compound & symmetry & case & method & remark & result \\
\hline
GeIn2MgO6 & P-6m2, #187 & - & MACE-MPA-0 (machine-learned potential) & without LO-TO splitting & highest phonon wavenumber at q = 0 (without LO–TO splitting) 731 cm⁻¹ \\
LaPrSi4Zn6 & P6/mmm, #191 & -1.2% biaxial strain parallel to (0001) & DFT-r2SCAN & - & electronic density of states near the Fermi level (within about 0.4 eV) 0.581 states/eV per atom; DOS spin polarization near EF 27.49 %; highest spin moment of any atom 2.279 μ_B \\